Crystal, Symmetry, System, Theory, Remark, Result
the gas-phase protolysis RuF5 + (CH3)3CNH2 → Ru((CH3)3CNH)F4 + HF, -, -, ωB97X-D3(BJ), -, r_Ru–N (new bond in product 1) 1.75 Å; Mayer bond order between the newly bonded Ru and N atoms in the first product 1.50; Hirshfeld partial charge on the Ru atom of the first product 0.84 e; d(H–F) of the new bond in the second product 0.93 Å; BO_Mayer(H–F) of the new bond in product 2 0.97
"H-covered Si(001)-2×1, strained by −3.0% in its plane", -, "neutral N atom on Si's site, 2.22 nm² cell", RPBE//r²SCAN+rVV10, r2SCAN+rVV10 missed its lab check, "segregation energy from the ninth atomic layer to the top atomic layer, with that site's H gone to the gas as ½ H2 (negative if favourable) -1.46 eV"
amorphous In-Ga mixed oxide with a molar In-to-Ga ratio of 2:1, -, "O atom (bonded to 3 In and 1 Ga; 2.64 Å from the defect) at an O vacancy holding two H (charge +2; as one H on metal and a hydroxyl; the missing O was bonded to 1 In and 2 Ga; nearest metals Ga at 2.0 Å, Ga at 2.1 Å, In at 2.4 Å, In at 3.0 Å and Ga at 3.7 Å)", r²SCAN, "not checked against measurements; a learned potential made the glass; without the cell's charged background, about 0.2 eV higher per unit of positive charge; with the core hole its sign may differ", initial-state O 1s core-level shift (CLS) from the mean O binding energy in the defect-free film 0.57 eV; initial-state O 1s core-level binding energy shift relative to the same atom in the defect-free structure 0.18 eV
Zn4SeS3, "P-43m, no. 215", "point defect Al_{i}, ordered alloy, under the most favorable growth conditions for the defect, Δμ_Al = -0.28 eV relative to the elemental phase", r²SCAN with HSE06 band edges, a lower state may be missing; an unsure finite-size correction; not checked against measurements, charge-state +3 formation energy (EF at the VB maximum) -1.82 eV; formation energy with the Fermi level at midgap 2.73 eV